Within r2SCAN, CeAgPa₂O₈ (cerium silver protactinium oxide) (F222) is found to have a m*_h,a of 5.1 mₑ, an effective hole mass parallel to b of 6.4 mₑ and a hole eff. mass (c direction) of 13 mₑ.
Na2LiCuBr5 (Cmc21) was studied in r2SCAN+U+rVV10, where its calculated smallest direct band-gap energy E_g,dir equals 0.82 eV.